Simulation summary

| crystal | space group | theory | result |
|---|---|---|---|
| BaAg2MgV2O8 | P-3 | r2SCAN | volume 13.5 Å³/atom |
| orthorhombic Ca3PbSe4 | Cmmm, no. 65 | r2SCAN+rVV10 | formation energy -1.90 eV/atom |